Calculated properties

Crystal  Symmetry  System  Functional  Remark  Result
one F atom replacing one O atom in a-InGaZnO4 at a reduced density of 5.53 g/cm³  -  at an O site originally bonded to Zn at 1.82 Å, Ga at 1.90 Å, In at 2.21 Å, In at 2.49 Å  HSE06 (relaxed in HSE06)  a learned potential made the glass; not checked against measurements; one site in one model  reaction energy ΔE for V_O (charge 0) + ½F2 → filled site (charge +1) with E_F at the conduction band minimum (negative if favourable) -3.79 eV; reaction energy ΔE for V_O (charge +2) + ½F2 → filled site (charge +1) with E_F at the conduction band minimum (negative if favourable) -4.26 eV
cleavage of fluorine from surface-bound SiFI, with SiI and F both staying adsorbed, on TaSi2(10-12) terminated by silicon  -  -  RPBE//rev-vdW-DF2  the surface itself rearranges  intrinsic activation energy of the surface step, from the adsorbed reactant 0.35 eV
perovskite CaTiO3 with 1 Al and 1 Ta both substituting for Ti per 8 formula units  -  lowest arrangement found, stress-free, space group P-1  PBEsol  not checked against measurements  lowest non-acoustic phonon frequency at the gamma point (40-atom cell, LO-TO splitting omitted) 50 cm-1; maximum optical phonon frequency at Γ (40-atom cell, LO–TO splitting neglected) 841 cm-1
amorphous Si3N4 with surface densities of 4.3 NH2 and 4.3 NH per nm²  -  reaction Mo(CO)6 → MoC6O6(NH2)* (in which the surface's Si-N bond parts, with what it took from the surface in brackets) at a full inhibitor layer of trichloro(propyl)silane (bound by Si(nPr)Cl3 + H* → SiC3H7Cl2* + HCl; 2.6 per nm²), 1.16 nm² cell  HSE06-D3(BJ)//r2SCAN+rVV10  not checked against measurements; its edge-sharing tetrahedra may be unusually reactive; one patch of a glass that a learned potential made; the slab has a lower form  reaction energy with the products still adsorbed, referenced to the separated reactants 1.25 eV
hydroxylated α-Al2O3(0001) (15.3 bridging OH/nm²)  -  ordered monolayer of the aminosilane C10H17NSi (O-H* + R-SiMe2(NMe2) → O-SiMe2R* + HNMe2, R = phenyl), 2.56 molecules per nm², 2 per cell  r2SCAN+rVV10 on rev-vdW-DF2 geometries  not checked against measurements  energy of reaction per attached molecule starting from the unfunctionalised substrate and the gas (negative if downhill) -0.44 eV
the aqueous cleavage of the Si-C bond of Si(OH)3-CH2SiH3 (a cluster model of SiC or SiCO) by acid hydrolysis with H3O⁺  -  3 further explicit waters, etchant at 1 mol/L, dissociative path  ωB97M-V/C-PCM//B3LYP-D4  this method missed its lab check; in ωB97M-V/SMD it lies below a neighboring minimum, so is no barrier from that side; probably too high, as the hydronium must stay beside the bond  Gibbs free energy of TS3 (H transfer) relative to the separated reactants at 25 °C 131.8 kJ/mol
zincblende aluminium arsenide  F-43m  Zn interstitial, with the pure elements as reservoirs  HSE06  a lower state may be missing; not checked against measurements  formation energy (E_F = E_g/2) 2.10 eV; q minimizing the formation energy E_f(q) at E_F = E_g/2 above the VBM 2 e; defect formation energy at the valence band maximum (q = +2) 0.01 eV; defect formation energy at the valence band maximum (q = 0) 2.65 eV
pristine (100) surface of TiN  -  reaction [C4H9S]* + MoCp2H2 → H* + [C4H9S]MoH(C5H5)2 (MoCp2H2 = bis(cyclopentadienyl)dihydridomolybdenum) at a full inhibitor layer of butanethiol (bound by BuSH → C4H9S* + ½ H2; 5.6 per nm²), less one molecule per cell,, 1.78 nm² cell, gas at 10 Pa  transition-state theory on r2SCAN+rVV10  not checked against measurements; a higher saddle may lie on the way; from a constrained structure, not a true saddle; other bonds change too; the reference layer relaxed to a lower form; with estimated vibrations  log10(k_rev/s⁻¹) at 250 °C 1.0